Co$_{2}$Pt$_{2}$Cu$_{3}$ [C2/m], (001) biaxial strain, ε$_{∥}$ = +1.5%, ε$_{⊥}$ = 0
functional: HSE03
calculated band gap: 0.00 eV